First-principles data

Formula	Symmetry	Functional	Remark	Formation energy referenced to the I$\bar{4}$ phases of MgIn$_{2}$Se$_{4}$ and MgIn$_{2}$S$_{4}$ [meV per atom]
MgIn$_{2}$SeS$_{3}$	P1, #1	r2SCAN+D3(BJ)	doubtful: it includes the strain energy of another functional's geometry	1.692